Simulation summary

crystal; space group; case; method; remark; result
amorphous InGaZnO4 film surface with an areal OH density of 6.9/nm²; -; "reaction O-H* + Ru(tmm)(CO)3 → O-Ru(CO)3(tmm·H)* (Ru(tmm)(CO)3 = tricarbonyl(trimethylenemethane)ruthenium) at a full inhibitor layer of butanethiol (bound by BuSH + OH* → C4H9S* + H2O; 5.2 per nm²), less one molecule per cell,, 1.16 nm² supercell, gas pressure 10 Pa"; transition-state theory on HSE06-D3(BJ)//r2SCAN+rVV10; "not checked against measurements; a higher saddle may lie on the way; from a constrained structure, not a true saddle; one patch of a glass that a learned potential made; the slab has a lower form; with estimated vibrations"; lg(k/s⁻¹) for the reaction starting from the adsorbed state, 250 °C -18.3
two-atom system of uncharged Ti and Cd in free space; -; lowest-energy electronic solution found, head-on encounter, energy as ECM; scalar-relativistic MP2; not checked against measurements; "r_min at 1 eV 2.306 Å; r_min at 3 eV 2.020 Å; r_min at 10 eV 1.690 Å; r_min at 30 eV 1.388 Å; r_min at 100 eV 1.078 Å; r_min at 300 eV 0.827 Å"
wurtzite GaN; #186; interstitial nitrogen, spin state with total moment 1 μB for defect charge +2 and 2 μB for defect charge +1; HISS; such values missed their lab check; "Franck–Condon energy EFC in final charge state +2, from the ground-state geometry of initial charge state +1 1.05 eV; S (q = +2, from the q = +1 geometry) 28; effective phonon energy at charge +2, +2/+1 configuration coordinate 34 meV; Franck–Condon energy EFC in final charge state +1, from the ground-state geometry of initial charge state +2 1.29 eV; S (q = +1, from the q = +2 geometry) 31; effective phonon energy at charge +1, +2/+1 configuration coordinate 39 meV"
AlCl3-adsorbed hydroxylated wurtzite ZnO(0001) slab with 5.6 bridging OH/nm²; -; molecular adsorption, coverage 0.92 nm⁻²; r2SCAN+rVV10; "not checked against measurements; partly dissociated, with a bond stretched by over 18%; the slab has an unscreened polarization field; counts from the monomer, though the vapour can be largely dimers; at best metastable, as a reacted form is lower in r2SCAN+rVV10; a bond of the surface opens"; adsorption energy, negative when adsorption is favourable -3.95 eV
two-atom system of uncharged Ar and Ti in free space; -; lowest electronic state found, relative to the separated-atom limit; scalar-relativistic r2SCAN; "not checked against measurements; r2SCAN's free Ti atom has a configuration that isn't the lowest in CCSD(T)"; "two-body interaction energy at 0.8 Å separation 197.5 eV; two-body interaction energy at 0.9 Å separation 123.5 eV; two-body interaction energy at 1 Å separation 82.14 eV; two-body interaction energy at 1.1 Å separation 57.65 eV; two-body interaction energy at 1.2 Å separation 39.70 eV; two-body interaction energy at 1.3 Å separation 27.49 eV"
intermediate in the aqueous cleavage of the Si-N bond of Si(OH)2-NH in the ring Si(OH)2NH(SiH2NH)2 (a cluster model of silicon nitride) by HF; -; "3 further explicit waters, etchant at 1 mol/L, associative path; at this point: adduct"; B3LYP-D4/C-PCM; -; "distance between the central Si and the leaving N 1.992 Å; Si–F distance to the incoming group 1.713 Å; angle θ between the newly formed bond and the bond to the leaving group (LG) 175 deg"
reaction HfCl3(NH2)⁺(g) → HfCl3⁺(g) + NH2(g); -; -; ωB97M-V//ωB97X-D3(BJ); not checked against measurements; reaction energy for dissociation at 0 K 2.59 eV
amorphous indium gallium oxide with an atomic In:Ga ratio of 1:5; -; "O atom (bonded to 1 In and 2 Ga; 3.11 Å from the defect) at an O vacancy holding one H (charge +1; as H on metal; the missing O was bonded to 1 In and 2 Ga; nearest metals Ga at 1.8 Å, In at 2.2 Å, Ga at 2.3 Å, Ga at 3.4 Å and Ga at 3.7 Å)"; r²SCAN; "not checked against measurements; a learned potential made the glass; without the cell's charged background, about 0.2 eV higher per unit of positive charge; with the core hole its sign may differ"; "initial-state O 1s core-level binding energy shift relative to the O average in the defect-free film -0.15 eV; initial-state O 1s core-level shift (CLS) from the same atom's binding energy in the pristine structure -0.17 eV"
amorphous SiO2 with 4.1 OH per nm²; -; BCl3 adsorbed, 1.45 nm² cell; transition-state theory on optB88-vdW//r2SCAN+rVV10; "not checked against measurements; one patch of a glass that a learned potential made; the slab has a lower form"; "activation energy for molecular desorption from the Arrhenius equation at 250 °C 0.72 eV; log10(k_des/s⁻¹) for molecular desorption at 150 °C 8.7; log10(k_des/s⁻¹) for molecular desorption at 250 °C 10.3; log10(k_des/s⁻¹) for molecular desorption at 350 °C 11.4; log10(k_des/s⁻¹) for molecular desorption at 450 °C 12.2"
surface reaction N2H4* → NH2NH* + H* on the (111) face of iridium at an initial methylcyclopentadienyl (MeCp) coverage of 1.9 nm⁻²; -; supercell area of 1.61 nm²; rev-vdW-DF2; this method missed its lab check on clean surfaces' barriers; "forward barrier Ea,fwd, referenced to the adsorbed reactant 0.73 eV; activation energy of the reverse reaction from the separately adsorbed products 0.95 eV"
initially bare Al(110), after adsorbing 4.4 N per nm²; -; removal of one surface atom as Al(g), 0.90 nm² cell; r2SCAN+rVV10; "not checked against measurements; a rebuilt layer, which a real surface needn't reach; an upper bound"; energy required for removal at the least strongly held site found, any ligands being taken from the surface 4.03 eV
Ru(0001) (clean surface); -; "reaction Ru(tmm)(CO)3 → Ru(tmm)(CO)3* (between the inhibitors; Ru(tmm)(CO)3 = tricarbonyl(trimethylenemethane)ruthenium) at a full inhibitor layer of thiophene (bound by thiophene → C4H4S*; 2.5 per nm²), less one molecule per cell,, 1.57 nm² supercell, gas pressure 10 Pa"; transition-state theory on r2SCAN+rVV10; "not checked against measurements; from a constrained structure, not a true saddle; the product can fall back, so it assumes a further step that takes 1 s; the top may be a constrained point on the way into the layer; with estimated vibrations"; "log10 of the site-normalized net reaction rate in s⁻¹ at 150 °C, with competing channels neglected 4.2; log10 of the site-normalized net reaction rate in s⁻¹ at 250 °C, with competing channels neglected 4.0; log10 of the site-normalized net reaction rate in s⁻¹ at 350 °C, with competing channels neglected 1.6"